Ba2Ti6O13 (C2/m), element: Ti / PBEsol+U+V (U and V by linear response) / band gap by PBEsol+U+V 2.20 eV